{"formula": "MFM capacitor at V = 0 (film: Pca21 HfO2 (111), both electrodes: Ru (0001))", "case": "6 cation planes thick, hcp Ru strained to fit the film, abrupt single-domain model, polarization counted from cubic fluorite, with 1/2 N added for each outermost cation at its top interface, polarized toward the top interface", "xc": "PBEsol with a finer k-mesh on r²SCAN+rVV10 geometries", "remark": "not checked against measurements; includes any change in the interface's reconstruction", "energy relative to the stoichiometric interface (N2 reference at 0 K, uncorrected) [eV per N added]": -1.12}